Computed values

tetragonal In2BP2As (I-4m2) by DFT (LDA) (remark: without LO-TO splitting) => highest zone-center phonon frequency 571 cm⁻¹
rocksalt scandium antimonide (Fm-3m) by PET-OMAD-S (machine-learned potential) (remark: doubtful: differences from other cells or methods may come from unequal k-meshes, smearings or other settings) => mean linear thermal expansion coefficient at 300 K 13.97 10⁻⁶/K, mean Grüneisen parameter at 300 K 1.766
rhombohedral ScInN2 (R-3m) by DFT-PBEsol => lowest optical phonon at the zone centre (negative if imaginary) 133.2 cm⁻¹, mean electronic relative permittivity 9.088, long-wavelength refractive index (mean over directions) 3.015, birefringence (extraordinary less ordinary index) -0.087
rhombohedral aluminium fluoride, ε_biax = -1.5% in the (0001) plane by DFT-PBEsol => energy relative to the unstrained cell 1.697 meV/atom, mean in-plane stress, positive in tension -0.878 GPa